Crystal & Space group & System & Theory & Longest distance from Be to its first shell of neighbours [Å] & Strain normal to the (010) plane [%] \\
\hline
monoclinic BeP$_2$ & P2$_1$/c, no. 14 & under biaxial strain of +1% in the (010) plane & HSE06 hybrid DFT & 2.233 & -0.416 \\